Hf10PtSb5 [C2], V(Hf)[0] defect (15-fold site), 32-atom cell, from the pure elements by PET-OMat-S (machine-learned potential) => formation energy 1.5 eV
IrCu2Al9 [P4/mmm], neutral Al-on-Cu antisite, 48-atom cell, from the pure elements by hybrid DFT (HSE06) (remark: doubtful: it includes the strain energy of another functional's geometry) => formation energy 0.2 eV
Al2BAs3 [I-4m2], neutral As-on-B antisite, 30-atom cell, from the pure elements by DFT-PBEsol => formation energy -0.2 eV
Y6ScGaN8 [P2/m], neutral Y vacancy (site 3 of 4), 32-atom cell, from the pure elements by r2SCAN+D3(BJ)-ATM => formation energy 9.5 eV
CaLa2Zn [P4/mmm], La(i)[0] defect, 32-atom cell, from the pure elements by AM05 (remark: doubtful: it includes the strain energy of another functional's geometry) => formation energy 1.3 eV
ordered InP0.375As0.25Sb0.375 [Cm], V(In)[0] defect (site 3 of 8), 48-atom cell, from the pure elements by MACE-MPA-0 (machine-learned potential) => formation energy 2.7 eV
ordered CdS0.2Se0.8 [I-4], Se(i)[0] defect, 30-atom cell, from the pure elements by DFT-PBEsol => formation energy 1.5 eV
ordered Ba2SeI0.5Br0.5 [P2/m], V(I)[0] defect, 32-atom cell, from the pure elements by r2SCAN+SOC (remark: doubtful: it includes the strain energy of another functional's geometry) => formation energy 3.6 eV
CsMg3CdAs3 [Pmm2], As(Mg)[0] defect (site 1 of 3), 32-atom cell, from the pure elements by hybrid DFT (HSE06) (remark: doubtful: it includes the strain energy of another functional's geometry) => formation energy 2.6 eV
TiCuAl [I4mm], V(Cu)[0] defect, 27-atom cell, from the pure elements by DFT (LDA) (remark: doubtful: it includes the strain energy of another functional's geometry) => formation energy 1.3 eV
Sc3Si5 [P31m], Sc(i)[0] defect, 24-atom cell, Sc-rich by DFT (LDA) (remark: doubtful: it includes the strain energy of another functional's geometry) => formation energy 1.0 eV
SrCaZnPAs [Cmc21], V(P)[0] defect, 30-atom cell, from the pure elements by DFT-PBEsol => formation energy 3.3 eV
In2AlBSb4 [P1], neutral B vacancy, 32-atom cell, from the pure elements by DFT-PBEsol => formation energy -1.5 eV
CaSO4 [P6422], neutral S interstitial, 54-atom cell, from the pure elements by PET-OMat-S (machine-learned potential) (remark: doubtful) => formation energy 2.5 eV
Ge10Si5C [Pm], Si(C)[0] defect, 64-atom cell, from the pure elements by PET-MAD-S 1.6 (machine-learned potential) => formation energy -2.9 eV
Zr3Ni2Si4 [C2/m], V(Si)[0] defect (3-fold site), 27-atom cell, from the pure elements by rMS-RPBEl (remark: doubtful: it includes the strain energy of another functional's geometry) => formation energy 2.2 eV
Y2Sc2In3N7 [R3m], neutral In vacancy (site 1 of 3), 42-atom cell, from the pure elements by hybrid DFT (HSE06) (remark: doubtful: it includes the strain energy of another functional's geometry) => formation energy 6.6 eV
In4N2PAs [P-42m], neutral In vacancy, 32-atom cell, from the pure elements by OFR2 (remark: doubtful: it includes the strain energy of another functional's geometry) => formation energy 3.1 eV
AlSeO4F [P-1], neutral O vacancy (site 1 of 4), 28-atom cell, from the pure elements by DFT-PBEsol => formation energy 1.1 eV
Ba2Pt6GaGe [R-3m], V(Ba)[0] defect, 30-atom cell, from the pure elements by DFT-PBEsol => formation energy 4.1 eV
CaRh3Ga2 [P6/mmm], H(i)[0] defect, 36-atom cell, from the pure elements by r2SCAN+D3(BJ)-ATM => formation energy -0.6 eV
BaFeCoP2 [I-4m2], neutral Fe vacancy, 25-atom cell, from the pure elements by hybrid DFT (HSE06) (remark: doubtful: it includes the strain energy of another functional's geometry) => formation energy 0.6 eV
SrPtTeO6 [P312], Xe(i)[0] defect, 27-atom cell, from the pure elements by DFT (r2SCAN) => formation energy 5.6 eV
V2Ru [P-3m1], Vac(V)[0] defect (next to 5 Ru and 9 V), 36-atom cell, V-rich by hybrid DFT (HSE06) (remark: doubtful: it includes the strain energy of another functional's geometry) => formation energy 3.6 eV